Within DFT-r2SCAN, PbZnSe$_{2}$ (I4/mcm) (in the unit cell of PbZnTe$_{2}$) is found to have a mean nearest-neighbor separation of 2.803 Å and a mean Se-site bond distance (CN = 2) of 2.575 Å.